compound; space group; case; method; remark; result
baddeleyite-type hafnium oxide; -; Lu_Hf-Ti_Hf associate, charge +1, spin 1, about C1 symmetry, nucleus: Hf with 7 O at 2.03 to 2.21 Å, 4.46 Å from the atom with the most spin; PBEsol on HSE06 geometries; "hardly checked against measurements for such a metal; the isotropic part lacks core polarization"; "Hf-177 isotropic HFCC -6.42 MHz; dipolar ¹⁷⁷Hf hyperfine coupling constant T (A∥ = a_iso + 2T) 0.46 MHz"
PZT 50/50 (Pb2ZrTiO6); No. 160; Nb_Pb, on the 3a site with 9 O neighbours at a mean 2.77 Å, with the pure elements as reservoirs; DFT-HSE06; "a lower state may be missing; a hybrid suits this metal reservoir poorly; not checked against measurements"; "energy of defect formation with the Fermi level at the gap centre -2.49 eV; lowest-formation-energy charge state at midgap 3 e; formation energy (charge +3, Fermi level at VBM) -8.37 eV; formation energy (charge +2, Fermi level at VBM) -5.93 eV; formation energy (charge +1, Fermi level at VBM) -2.88 eV; formation energy (charge 0, Fermi level at VBM) 0.27 eV"
RuH2(PF3)2* dissociation into RuH2(PF3)* and PF3* on the Al/Ru-terminated RuAl(110) surface; -; -; RPBE//rev-vdW-DF2; "this method puts whole depositions too far uphill; a bond is so stretched that an adsorbate may be little more than its pieces; a ligand is bound by another atom than usual"; reaction energy with each species adsorbed separately -0.44 eV
polar orthorhombic (Pca21) Hf0.5Zr0.5O2 with Gd on 6.25% of the cation sites, Ti on 3.12% of the cation sites and compensating vacancies on 1.56% of the O sites; -; stress-free, one quasi-random Zr15Hf14Gd2TiO63 cell, single domain, axis 1 the long one and 3 along the polarization as counted from fluorite; DFT (LDA); not checked against measurements; "31 component of the piezoelectric stress tensor e -0.76 C/m²; 32 component of the piezoelectric stress tensor e -1.25 C/m²; 15 component of the piezoelectric stress tensor e -0.05 C/m²; 24 component of the piezoelectric stress tensor e 0.83 C/m²"
5-layer stack of InSe in AbbA BccB CaaC BccB AbbA stacking; -; sites lettered from the bottom, anions in capitals; HSE06 on r2SCAN+rVV10 geometries; not checked against measurements; "valence band maximum at 0.09 of the way from Γ to M relative to the upper vacuum level -5.882 eV; layer-resolved VBM weight (layer 1, numbered bottom to top) 10 %; layer-resolved VBM weight (layer 2, numbered bottom to top) 25 %; layer-resolved VBM weight (layer 3, numbered bottom to top) 31 %; layer-resolved VBM weight (layer 4, numbered bottom to top) 25 %; layer-resolved VBM weight (layer 5, numbered bottom to top) 10 %"
a-GaZnO (Ga:Zn = 1:2); -; Ga atom (bonded to 4 O at 1.80 to 1.88 Å) (the highest in coupling of 3 such), defect-free, quenched sample 4; DFT-r2SCAN; "such values missed their lab check; a learned potential made the glass"; "nuclear quadrupole coupling constant C_Q of ⁷¹Ga 18.0 MHz; asymmetry parameter η of the electric field gradient tensor 0.45"
BaZrO3 (perovskite, 8 f.u.) with 1 Zn-for-Zr and 2 Ta-for-Zr substitutions; -; lowest arrangement found, stress-free, space group P4/mmm; r2SCAN+rVV10; "not checked against measurements; its symmetry isn't settled"; "effective co-ordination number of zinc 5.8; maximum displacement of zinc atoms from their ideal sites 0.00 Å; average Ta bond length 1.995 Å; shortest Ta bond length 1.958 Å; effective co-ordination number of tantalum 6; maximum displacement of tantalum atoms from their ideal sites 0.00 Å"
pentatitanium trisilicide (Ti5Si3); No. 193; B_i diffusion, in the fastest direction, along [001]; r2SCAN + harmonic transition-state theory; not checked against measurements; "log₁₀[D(100 °C)/(m² s⁻¹)] -44.0; log₁₀[D(400 °C)/(m² s⁻¹)] -26.9; log₁₀[D(800 °C)/(m² s⁻¹)] -18.9; activation energy for diffusion from the Arrhenius slope at 400 °C 2.85 eV; log10 D0 (D0 in m²/s, T = 400 °C) -5.5"
rutile (titanium dioxide); -; Cr_Ti, charge +1, spin 1/2, about C1 symmetry, nucleus: O with 1 Cr at 1.90 Å and 2 Ti at 1.92 to 2.07 Å, 1.9 Å from the atom with the most spin; DFT-HSE06; -; p-projected spin magnetization within the atom's PAW sphere -0.009 electrons
amorphous oxide with a metal composition of In:Ga:Zn = 3:1:2; -; "O atom (of a hydroxyl; neighbours Zn at 2.00 Å (which has 4 O), In at 2.21 Å (5 O), In at 2.27 Å (6 O); H at 0.971 Å; 0.97 Å from the defect) at interstitial H (charge +1; as a hydroxyl; nearest metals Zn at 2.2 Å, Ga at 2.5 Å, In at 2.6 Å, In at 2.9 Å and In at 2.9 Å), 1 eV broadening, energy scale calibrated to ZnO's measured peak"; r2SCAN with a full core hole; "not checked against measurements; a learned potential made the glass"; "O K-edge σ_abs at peak 1 of 3 1.21 Mb; cross section at the 2nd of 3 maxima in the O K-edge NEXAFS 1.14 Mb; σ_peak (O K-edge XAS, peak 3 of 3) 0.68 Mb"
uncoated TiN(100) substrate; -; ordered monolayer of the alkyne C8H6 (R-C≡CH → RCC* + ½ H2, R = phenyl), 3.2 molecules per nm², 2 per cell; BEEF-vdW on rev-vdW-DF2 geometries; "this kind of calculation missed its lab check; such changes were mostly too negative"; work function shift ΔΦ on coating 1.06 eV
a-SiO2 with 4.1 surface OH sites per nm²; -; "band of the rock of CH3 bonded to C (mixed with the rock of CH3 bonded to N; rock of CH2 bonded to C and N; the higher in wavenumber of 2 such; one mode per cell) at the reacting site after the step O-H* + (O)2Hf(NEtMe)2* → (O)3Hf(NEtMe)* + HNEtMe (earlier: Hf(NEtMe)4 binds at O-H and loses NEtMe as HNEtMe, then the grafted group loses NEtMe as HNEtMe to another O-H), 1.5 nm² cell"; r2SCAN+rVV10; "one small patch, and a learned potential made the glass; the product may have lower forms"; portion of the band attributable to the stated motion 25 %
Ce-doped antipolar orthorhombic Pbca Hf0.5Zr0.5O2 with 12.5% of the cation sites occupied by Ce; -; clamped to the polar phase's (111) plane at -2% biaxial strain, in its own lowest orientation, one quasi-random Hf14Zr14Ce4O64 cell; DFT (LDA); not checked against measurements; film energy relative to the polar orthorhombic phase (Pca2_1) film -9.4 meV per formula unit
aqueous cleavage of the Si-Si bond of SiF3-SiH2BH3⁻ (a cluster model of boron-doped silicon) by OH⁻; -; 3 further explicit waters, etchant at 1 mol/L, associative path; LC-ωPBE-D3(BJ)/SMD//B3LYP-D4; "this method missed its lab check; no saddle was found, so a constrained structure stands in for it; continuum solvation is poor at so high a charge"; Gibbs energy of activation for TS1 measured from the separated reactants (Si-O formation and H transfer, 25 °C) 43.9 kJ/mol
layered hexagonal phase of AlN containing magnesium at 8.33% and hafnium at 8.33% of the cation sites, constrained to stay flat; -; clamped to the wurtzite phase's (0001) plane at 0% biaxial strain, one quasi-random Al40Mg4Hf4N48 cell; r2SCAN+rVV10; not checked against measurements; relative energy with respect to the wurtzite film 322.9 meV per formula unit
Ti3SiC2; P63/mmc; Mo migration by the interstitial mechanism; optB86b-vdW on r2SCAN geometries; not checked against measurements; "migration barrier within the (001) plane 0.64 eV; highest saddle-point energy along the Mo diffusion path relative to bulk Mo 2.94 eV"
breakdown of Rh(CH2CHCH2)2 already adsorbed on rhodium (100) into Rh(CH2CHCH2)* and CH2CHCH2*; -; -; optB88-vdW//rev-vdW-DF2; this method puts whole depositions too far uphill; reaction energy with each species adsorbed separately -0.14 eV
Zn6/4H-SiC(0001):H (one H on each top-layer Si); -; lowest form found, unreacted with the surface; DFT-PBEsol; "the same calculation in r2SCAN+rVV10 missed its lab check; a larger cell may hold a lower, longer shape"; "energy gain per atom on clustering of isolated adatoms (positive if clustering is favourable) 0.40 eV; energy cost of splitting off one atom as an isolated adatom 0.53 eV; formation energy per atom relative to the bulk metal 1.14 eV; cohesive energy per atom of the adsorbed cluster, including its bonding to the surface, vs. free atoms (positive = bound) 0.44 eV; dissociation energy into adsorbed 4-atom and 2-atom clusters 0.71 eV; dissociation energy into adsorbed 3-atom and 3-atom clusters 0.95 eV"
bare InP (110) substrate; -; "C atom (in C2H6In; bonded to 3 H and In; C-In 2.17 Å) of the adsorbed product of the step InMe3 → InMe2* + Me*, coverage 0.68 per nm²"; HSE06 ΔSCF on r2SCAN+rVV10 geometries; "its lab check passed, but had no case like this; the product may have lower forms"; C 1s BE (vs. E_vac of the adsorbate-free surface, one-point calibration to experiment) 288.80 eV
H-terminated Si(110) (one H per top Si atom) with 0.8 H per nm² replaced by I; -; 1.25 nm² cell; rev-vdW-DF2//r2SCAN+rVV10; r2SCAN+rVV10 missed its lab check on level shifts; vacuum level shift relative to the unmodified surface, referenced to the electrostatic potential deep in the slab 0.16 eV
a bilayer of GaSe-type Ga2SSe (S-Ga-Ga-Se from the bottom) on GaSe in AbbA CbbC stacking; -; sites lettered from the bottom, anions in capitals, strained to a common lattice; optB86b-vdW; not checked against measurements; "electrostatic potential difference (vacuum above minus vacuum below) 240.1 mV; interlayer C-mode frequency (rigid-layer approximation) 14.9 1/cm; layer-breathing mode (LBM) frequency for rigid layers 25.2 1/cm"
H-terminated Ge(100)-(2×1) (one H per dimer atom); -; etch step (*Ge)2(*GeH)Ge• + Cl2(g) → (*Ge)2(*GeH)GeCl + Cl(g) (the dangling bond taking Cl from Cl2), 1.28 nm² cell; HSE06-D3(BJ)//r2SCAN+rVV10; "not checked against measurements; other bonds change too"; E_des of the gaseous product 1.60 eV
initially clean Mo(110) with 3.6 Br atoms added per nm²; -; recoil ejection of MoBr from the surface, kick along the outward normal to the group MoBr as a whole with ligands that it shared with its neighbours, which has 10 Mo-Mo and 2 Br-Mo bonds to the surface and whose Mo lies 2.07 Å below the highest atom, 0.84 nm² cell at 0 K, one trajectory after a recoil of 9.744 eV; r2SCAN molecular dynamics; -; "restoring force on the MoBr group at t = 16.39 fs 3.26 eV/Å; restoring force on the MoBr group at t = 34.19 fs 3.53 eV/Å; restoring force on the MoBr group at t = 53.6 fs 2.88 eV/Å; restoring force on the MoBr group at t = 75.13 fs 2.29 eV/Å; restoring force on the MoBr group at t = 99.18 fs 2.22 eV/Å; restoring force on the MoBr group at t = 130.12 fs 1.96 eV/Å"
Sc(Me-amd)3 adsorbed on Al/Sc-terminated Al3Sc(111) precovered with 3.4 C2H5 per nm²; -; 2.03 nm² cell, Me-amd: N,N'-dimethylacetamidinate; rev-vdW-DF2; this method missed its lab check on clean surfaces; "adsorption energy (negative values indicate binding) -1.41 eV; adsorption energy difference from the bare surface (positive if weaker) 1.20 eV"